- VAu6Zn (P4/mmm): GGA-PBEsol density 16.20 g/cm³, mean distance to the nearest neighbour 2.858 Å, lattice constant a 4.073 Å, lattice constant c 8.024 Å, mean distance from the Zn site to its 12 nearest neighbours 2.865 Å
- Mo$_{2}$GaC MAX phase, uniaxially strained by -0.75% along [11$\bar{2}$0]: r²SCAN lattice constant c 13.14 Å, density 8.587 g/cm³, mean distance to the nearest neighbour 2.272 Å, shortest distance from Ga to its first shell of neighbours 2.748 Å, longest distance from Ga to its first shell of neighbours 3.055 Å, mean transverse strain 0.203 % [experiment: unstrained Mo2GaC (Cr2AlC type, P63/mmc): c = 13.18 Å; unstrained Mo2GaC (P63/mmc): density 8.79 g/cm³ (theoretical density from lattice parameters)]
- Mn$_{2}$CN$_{2}$O$_{2}$ (#12): r²SCAN+rVV10 (remark: doubtful: it includes the strain energy of another functional's geometry) formation energy -0.98 eV/atom
- CaSbS$_{3}$ (#148): r²SCAN+rVV10 (remark: doubtful: it includes the strain energy of another functional's geometry) formation energy -1.01 eV/atom
- V3In (P63/mmc): HSE volume 15.3 Å³/atom
- TaWCo3Cu (R3m): HSE density of states within about 0.2 eV of the Fermi level 0.577 states/eV per atom, spin polarisation near the Fermi level -19.94 %, largest spin moment on one atom 2.170 μB
- InGaAl2BSb5 (Cm): r²SCAN formation energy -0.04 eV/atom
- Ti$_{6}$SiC$_{2}$ (#174): r²SCAN density of states within about 0.2 eV of the Fermi level 0.441 states/eV per atom